Calculated properties

ZrRu5Si4 [P4/mmm] by r²SCAN+SOC => DOS within ~0.2 eV of E_F 0.363 states/eV per atom
CaFe2Si2 [I4/mmm], -2% uniaxial strain along [001] by DFT-r2SCAN => DOS within ~0.2 eV of E_F 0.447 states/eV per atom, spin polarization near E_F 35.24 %, maximum spin magnetic moment on a single atom 2.262 Bohr magnetons
CeZnCd [P63/mmc], on the lattice of CeZnIn by DFT-r2SCAN => DOS within ~0.2 eV of E_F 1.482 states/eV per atom, spin polarization near E_F 67.06 %, maximum spin magnetic moment on a single atom 1.077 Bohr magnetons
Fe5MnSi2 [P-4m2] by AM05 => DOS within ~0.2 eV of E_F 1.005 states/eV per atom, spin polarization near E_F 43.30 %, maximum spin magnetic moment on a single atom 2.378 Bohr magnetons